Relaxed structures from a DFT study of a regular O atom near the interface of SiO2 on Si0.75Ge0.25(001) strained to Si

They can include metastable forms and reference structures, such as a clean host or a free molecule. Learned potentials proposed many of the starting structures, and made any amorphous part.

A reaction's end (Ge20H7O69Si113, charge +1), relaxed in r2SCAN:
209
Lattice="10.8886 0 0 0 10.8886 0 0.5327 0.1803 30.2467" pbc="T T T"
O 2.812 8.257 0.093
O 8.371 2.741 0.218
Si 1.471 7.404 0.376
Si 4.481 4.047 0.626
Si 3.96 9.37 0.612
Si 1.287 1.292 0.69
Si 7.295 1.588 0.717
Si 7.453 7.38 0.736
Si 9.11 9.134 0.723
Si 9.459 3.829 0.827
H 2.077 6.01 1.012
Si 5.585 8.213 1.913
Si 2.84 0.069 1.959
Si 8.315 5.537 1.967
Si 0.053 8.277 1.988
Si 5.747 2.747 2.063
Si 2.995 5.212 2.066
Si 8.287 10.87 2.076
Si 0.046 2.612 2.155
Si 4.244 1.402 3.325
Si 4.244 6.818 3.294
Si 1.498 9.58 3.341
Si 1.476 4.004 3.395
Si 7.018 4.162 3.41
Si 9.712 6.792 3.369
Si 6.858 9.557 3.392
Si 9.615 1.287 3.508
Si 2.907 2.726 4.748
Si 2.868 8.184 4.67
Si 8.313 8.195 4.697
Si 8.324 2.76 4.787
Ge 0.146 5.42 4.785
Ge 5.555 5.444 4.767
Ge 0.128 10.832 4.835
Ge 5.525 10.906 4.794
Ge 1.546 6.84 6.147
Si 4.167 9.504 6.15
Ge 1.527 1.378 6.173
Ge 6.941 1.413 6.181
Si 4.201 4.081 6.175
Si 9.669 4.057 6.195
Ge 6.969 6.851 6.151
Si 9.619 9.482 6.188
Si 8.313 5.431 7.533
Si 5.557 8.196 7.534
Si 11.008 8.159 7.539
Si 8.303 10.888 7.55
Si 0.138 2.725 7.569
Si 5.561 2.756 7.561
Si 2.878 5.449 7.555
Si 2.855 10.864 7.551
Si 4.194 1.381 8.881
Si 9.647 1.368 8.925
Si 1.522 4.07 8.906
Si 6.958 4.085 8.911
Si 4.218 6.831 8.919
Si 9.66 6.793 8.891
Si 1.483 9.51 8.902
Si 6.926 9.539 8.901
Si 8.301 8.163 10.228
Si 2.89 2.739 10.281
Si 8.308 2.745 10.301
Ge 5.581 5.438 10.303
Ge 11.01 5.404 10.282
Si 2.858 8.196 10.285
Ge 5.533 10.91 10.279
Ge 11.002 10.859 10.307
Ge 1.54 1.372 11.69
Ge 6.898 1.417 11.712
Si 4.225 4.068 11.704
Si 9.662 4.063 11.714
Ge 1.521 6.79 11.685
Ge 6.984 6.832 11.707
Si 9.601 9.472 11.655
Si 4.171 9.566 11.691
Si 10.94 8.101 13.016
Si 5.561 8.235 13.006
Si 8.228 10.822 12.994
Si 11.044 2.717 13.059
Si 2.916 5.429 13.08
Si 8.34 5.43 13.106
Si 2.864 10.903 13.143
Si 5.543 2.782 13.171
Si 9.609 1.287 14.259
Si 1.422 9.429 14.321
Si 1.558 4.055 14.42
Si 4.272 6.884 14.381
Si 6.884 9.527 14.437
Si 6.982 4.134 14.514
Si 9.652 6.798 14.51
Si 4.19 1.419 14.567
Si 10.9 10.75 15.594
Si 8.38 2.65 15.711
Si 2.808 8.158 15.706
Ge 11.093 5.408 15.829
Si 8.275 8.219 15.812
Ge 5.772 5.739 15.851
Ge 5.584 10.918 15.909
Si 3.03 2.97 15.955
O 1.077 0.894 16.293
Si 10.082 3.612 16.996
Si 4.21 4.601 17.092
Si 1.817 6.576 17.131
Si 3.955 9.619 17.093
Si 9.422 9.755 17.107
Si 7.301 1.161 17.16
Si 0.817 1.998 17.452
O 2.324 2.618 17.453
Ge 6.936 7.183 17.504
O 3.03 5.606 17.655
O 8.371 10.904 17.657
H 3.024 10.546 17.793
O 5.017 3.978 18.359
H 9.648 3.981 18.355
O 1.109 7.219 18.446
O 9.996 8.968 18.428
O 6.802 2.009 18.46
Si 5.333 8.571 18.611
O 11.213 1.189 18.765
Si 6.32 3.407 19.118
O 7.547 4.476 19.151
O 9.592 6.415 19.184
Si 10.633 7.671 19.177
Si 8.011 6.029 19.375
O 5.931 9.86 19.459
O 4.732 7.541 19.747
Si 10.92 1.228 20.351
O 5.847 3.116 20.62
O 9.327 1.17 20.701
O 11.034 8.13 20.675
O 0.665 2.601 20.888
O 4.641 0.796 21.025
O 7.743 6.343 20.96
Si 5.631 10.413 20.959
O 0.697 10.772 20.985
O 3.254 2.98 21.24
Si 4.543 7.673 21.356
Si 4.711 2.352 21.471
O 1.579 4.968 21.627
Si 10.923 9.436 21.623
O 7.03 10.898 21.581
O 3.019 7.275 21.72
Si 8.588 0.257 21.832
Si 1.773 3.348 21.784
O 4.924 9.197 21.777
O 9.342 9.714 21.873
O 5.496 6.658 22.167
Si 6.999 6.121 22.386
Si 2.32 6.073 22.545
O 6.993 4.566 22.861
O 5.204 2.543 23.007
O 0.764 9.155 23.03
O 8.742 0.989 23.26
O 1.511 2.826 23.291
O 3.468 5.249 23.341
O 7.661 6.999 23.579
O 1.339 6.681 23.67
Si 6.208 3.517 23.826
H 1.984 3.229 24.025
Si 0.64 8.039 24.185
O 9.999 7.694 24.483
Si 8.09 1.222 24.707
O 7.212 2.581 24.681
O 5.349 4.386 24.896
Si 3.925 5.135 24.873
Si 8.542 7.216 24.913
O 7.186 10.813 25.123
O 1.31 8.586 25.537
O 2.762 4.223 25.556
O 4.041 6.594 25.552
O 9.319 1.433 25.745
O 8.631 5.796 25.715
O 7.948 8.372 25.895
O 5.433 8.853 25.946
H 2.777 10.602 26.02
Si 6.884 9.573 26.126
O 0.734 2.739 26.384
Si 4.531 7.688 26.637
Si 2.119 9.445 26.634
Si 2.017 3.604 26.841
Si 10.139 2.253 26.856
O 9.314 3.611 27.213
Si 8.901 5.181 27.182
O 3.24 8.436 27.275
O 3.07 2.645 27.608
O 6.938 10.21 27.629
O 5.229 4.184 27.653
O 1.607 4.837 27.806
O 5.371 6.867 27.772
O 1.098 9.978 27.782
O 5.357 1.469 27.926
O 10.116 6.045 27.86
O 10.355 1.223 28.102
O 7.559 5.357 28.06
Si 4.544 2.829 28.235
Si 5.978 5.469 28.32
Si 6.172 0.278 28.679
Si 0.525 5.607 28.711
Si 11.022 10.797 28.784
O 1.29 6.913 29.339
O 9.913 9.773 29.399
H 7.714 7.307 29.549
O 5.136 10.251 29.532
O 7.239 1.007 29.648
O 4.448 3.082 29.842
O 10.937 4.613 29.885
O 5.723 5.38 29.935
H 2.335 2.426 29.953
O 0.966 0.348 30.101

A reaction's end (Ge20H7O69Si113, charge +1), relaxed in HSE06:
209
Lattice="10.8886 0 0 0 10.8886 0 0.5327 0.1803 30.2467" pbc="T T T"
O 2.821 8.241 0.127
O 8.367 2.738 0.247
Si 1.482 7.39 0.404
Si 4.489 4.054 0.636
Si 3.965 9.361 0.636
Si 1.292 1.277 0.699
Si 7.295 1.582 0.737
Si 9.122 9.134 0.741
Si 9.459 3.82 0.848
Si 7.465 7.377 0.765
H 2.084 5.992 1.034
Si 5.594 8.209 1.932
Si 2.835 0.054 1.976
Si 8.32 5.531 1.989
Si 0.057 8.27 2.007
Si 5.745 2.741 2.072
Si 3.008 5.216 2.085
Si 8.292 10.866 2.091
Si 0.053 2.602 2.162
Si 4.24 1.398 3.332
Si 4.251 6.822 3.312
Si 1.483 3.996 3.401
Si 7.017 4.155 3.419
Si 9.714 6.788 3.383
Si 1.499 9.571 3.358
Si 6.864 9.553 3.404
Si 9.619 1.285 3.517
Si 2.871 8.181 4.683
Si 8.316 8.192 4.705
Si 2.909 2.721 4.756
Si 8.326 2.758 4.791
Ge 0.153 5.412 4.79
Ge 5.556 5.439 4.776
Ge 0.128 10.827 4.845
Ge 5.525 10.904 4.798
Ge 1.528 1.375 6.18
Ge 6.944 1.409 6.184
Si 4.201 4.076 6.181
Si 9.671 4.053 6.197
Ge 1.549 6.833 6.154
Ge 6.971 6.847 6.157
Si 4.169 9.502 6.156
Si 9.618 9.477 6.195
Si 8.316 5.426 7.534
Si 5.557 8.193 7.536
Si 11.008 8.155 7.539
Si 0.137 2.723 7.571
Si 5.562 2.754 7.561
Si 2.881 5.443 7.559
Si 2.857 10.859 7.554
Si 8.303 10.884 7.551
Si 4.194 1.379 8.878
Si 9.646 1.366 8.922
Si 1.522 4.066 8.904
Si 6.96 4.08 8.907
Si 4.217 6.83 8.917
Si 9.66 6.79 8.888
Si 1.484 9.505 8.899
Si 6.926 9.535 8.899
Si 8.301 8.16 10.22
Si 2.89 2.736 10.274
Si 8.307 2.741 10.296
Ge 5.582 5.435 10.295
Ge 11.01 5.403 10.277
Si 2.856 8.193 10.28
Ge 5.534 10.908 10.275
Ge 11.002 10.856 10.3
Si 9.6 9.468 11.645
Ge 1.54 1.368 11.68
Ge 6.897 1.415 11.71
Si 4.224 4.064 11.694
Si 9.659 4.061 11.704
Ge 1.52 6.789 11.683
Ge 6.983 6.831 11.699
Si 4.167 9.565 11.682
Si 11.041 2.715 13.041
Si 10.937 8.104 13.008
Si 5.555 8.233 12.992
Si 8.229 10.815 12.984
Si 2.918 5.425 13.068
Si 8.338 5.427 13.093
Si 2.863 10.899 13.134
Si 5.537 2.781 13.161
Si 9.612 1.285 14.241
Si 1.422 9.431 14.314
Si 1.555 4.05 14.398
Si 4.269 6.883 14.366
Si 6.877 9.522 14.419
Si 6.976 4.134 14.496
Si 9.643 6.799 14.492
Si 4.183 1.417 14.555
Si 10.894 10.749 15.58
Si 8.375 2.646 15.681
Si 2.807 8.154 15.692
Ge 11.091 5.407 15.796
Ge 5.77 5.741 15.835
Si 8.258 8.209 15.794
Si 3.016 2.967 15.937
Ge 5.579 10.913 15.892
O 1.059 0.877 16.31
Si 10.073 3.616 16.958
Si 7.299 1.162 17.134
Si 4.201 4.597 17.068
Si 1.812 6.569 17.108
Si 3.956 9.612 17.083
Si 9.407 9.749 17.074
Si 0.802 2.007 17.441
O 2.308 2.621 17.429
Ge 6.928 7.178 17.499
O 3.023 5.601 17.628
O 8.366 10.903 17.623
H 3.023 10.54 17.774
O 5.018 3.976 18.328
H 9.626 4 18.307
O 6.802 2.018 18.427
O 1.093 7.209 18.416
O 9.987 8.955 18.384
Si 5.328 8.572 18.612
O 11.193 1.24 18.772
Si 6.314 3.407 19.094
O 7.54 4.474 19.14
Si 10.625 7.672 19.149
O 9.584 6.419 19.181
Si 8.008 6.023 19.371
O 5.919 9.862 19.454
O 4.74 7.546 19.756
Si 10.91 1.255 20.358
O 5.83 3.112 20.589
O 11.036 8.154 20.634
O 9.321 1.197 20.72
O 0.657 2.618 20.91
O 4.633 0.799 21.013
O 7.74 6.327 20.955
Si 5.625 10.42 20.95
O 0.685 10.791 20.966
O 3.247 2.983 21.243
Si 4.554 7.684 21.363
Si 4.703 2.354 21.454
Si 10.914 9.45 21.589
O 7.024 10.907 21.565
O 1.584 4.975 21.65
O 3.036 7.273 21.724
Si 8.581 0.26 21.825
Si 1.773 3.356 21.799
O 4.919 9.211 21.775
O 9.333 9.718 21.83
O 5.521 6.693 22.184
Si 7.013 6.127 22.39
Si 2.326 6.087 22.556
O 6.976 4.575 22.868
O 5.207 2.543 22.983
O 0.743 9.167 22.998
O 8.734 0.951 23.271
O 1.52 2.827 23.302
O 3.468 5.268 23.36
O 7.712 6.988 23.573
O 1.34 6.711 23.665
Si 6.198 3.512 23.817
H 1.977 3.237 24.038
Si 0.648 8.074 24.172
O 10.019 7.731 24.521
Si 8.085 1.218 24.71
O 7.208 2.573 24.658
O 5.331 4.355 24.898
Si 3.923 5.13 24.887
Si 8.564 7.229 24.92
O 7.178 10.822 25.152
O 1.35 8.652 25.492
O 2.749 4.232 25.567
O 4.062 6.579 25.573
O 9.314 1.451 25.739
O 8.662 5.817 25.731
O 7.939 8.379 25.887
O 5.431 8.849 25.972
Si 6.878 9.575 26.143
H 2.816 10.632 26.078
O 0.738 2.733 26.402
Si 2.132 9.463 26.638
Si 4.531 7.681 26.655
Si 10.137 2.253 26.857
Si 2.017 3.603 26.853
O 9.323 3.617 27.215
Si 8.915 5.188 27.193
O 3.229 8.424 27.272
O 3.082 2.655 27.612
O 6.926 10.208 27.647
O 5.252 4.178 27.669
O 1.603 4.824 27.827
O 5.364 6.861 27.795
O 1.087 9.97 27.775
O 10.125 6.04 27.888
O 5.353 1.469 27.965
O 10.344 1.208 28.091
O 7.566 5.37 28.057
Si 4.549 2.836 28.251
Si 5.988 5.469 28.333
Si 6.17 0.274 28.703
Si 0.53 5.594 28.738
Si 11.021 10.792 28.781
O 1.307 6.885 29.376
O 9.925 9.769 29.418
H 7.728 7.298 29.581
O 5.14 10.246 29.562
O 7.238 0.997 29.672
O 4.433 3.108 29.852
O 10.935 4.605 29.908
O 5.744 5.374 29.947
H 2.371 2.41 29.98
O 0.972 0.356 30.086
